Formula; Space group; Method; Remark; Result
NbMnCaSrO₆; I-4m2; HSE06; -; calculated band gap 2.34 eV
NbCrGaC; P-6m2; r²SCAN; metallic, and in good metals electrons carry most of the heat; "ratio of bulk to shear moduli (K/G) 1.94; speed of longitudinal sound waves 6.37 km/s; shear wave velocity 3.52 km/s; mean sound speed 3.92 km/s; Debye temperature 495 K; minimum phonon thermal conductivity 1.3 W/m-K"